DFT results

* FeAg$_2$Cu (space group No. 123): LDA net moment 0.70 μB/atom
* HfVSe$_2$Te$_2$ (space group No. 164): rVV10 net moment 0.20 μB/atom
* MnPt2 (space group Immm), on the lattice of VPt2: optB86b-vdW net moment 1.13 μB/atom
* Co$_4$CuAgAl$_4$ (space group No. 6): MS-B86bl net moment 0.41 μB/atom